Mg2HgC3N6 in C2/m / mTASK / electron effective mass m* 0.98 mₑ
CsKTeSe in P3m1 / GGA-PBEsol / electron effective mass m* 0.28 mₑ
C8H2F4O4 in C2/m, at a pressure of 4.5 GPa / rVV10 (remark: doubtful) / electron effective mass m* 2.99 mₑ
MgSc2Te4 in Ama2 / DFT-LDA (remark: doubtful) / electron effective mass m* 1.95 mₑ
Sn2HfBr8 in C2/m / vdW-DF2 / electron effective mass m* 0.62 mₑ
ordered Sr0.5Ca0.5PdO3 in Amm2, -2.4% uniaxial deformation along [010], cell otherwise fixed / r²SCAN (remark: doubtful) / electron effective mass m* 1.40 mₑ
ordered In0.2Al0.8P0.8As0.2 in I-4 / DFT-LDA (remark: doubtful) / electron effective mass m* 0.32 mₑ
CsMg2Zn2As3 in Pmmm / r²SCAN / electron effective mass m* 0.17 mₑ
C6H2B2Cl2Se4 in P-1, at a pressure of 2 GPa / r²SCAN+D3(BJ) / electron effective mass m* 1.06 mₑ
C10H8N2 in P21/c, +2% uniaxial strain along [001] / rVV10 / electron effective mass m* 4.35 mₑ
ZrSnSi2O8 in I-4 / GGA-PBEsol / electron effective mass m* 0.47 mₑ
ordered Ba0.5Sr0.5PtO3 in P3m1 / MS2 / electron effective mass m* 2.39 mₑ
Cu2HgSiTe4 in Pmn21 / r²SCAN / electron effective mass m* 0.07 mₑ
CSe2 in Pnma / r²SCAN+D3(BJ) / electron effective mass m* 1.27 mₑ
Pb5CdSeTe5 in P3m1, -2.4% (0001) biaxial strain / r²SCAN / electron effective mass m* 0.22 mₑ
rhombohedral LaAlO3 in R-3c, +3.6% shear strain between [1-100] and [11-20] / HSE / electron effective mass m* 0.55 mₑ
NaCdI3 in R-3, -2% (0001) biaxial strain / GLLB-SC / electron effective mass m* 0.35 mₑ
CsLiTeBr4Cl2 in C2, at 8 GPa / GGA-PBEsol (remark: doubtful) / electron effective mass m* 0.92 mₑ
ordered Mg1.5Zn0.5PbS2Se in P1, +0.75% (001) biaxial strain / r²SCAN / electron effective mass m* 0.58 mₑ
SnO in I4/m / r²SCAN+rVV10 / electron effective mass m* 0.65 mₑ
Na4CdAs2 in R-3m, +2.4% biaxial strain in the (0001) plane / optB88-vdW (remark: doubtful: the differences between the cells may be largely numerical noise or rounding) / electron effective mass m* 0.15 mₑ
KHCO3 in P-1 / GGA-PBEsol / electron effective mass m* 0.81 mₑ
C4H6Cl10Ge4 in P-1 / vdW-DF-C09 (remark: doubtful) / electron effective mass m* 2.44 mₑ
C2H7N3O2 in P-1, at a pressure of 2 GPa / DFT-LDA / electron effective mass m* 2.79 mₑ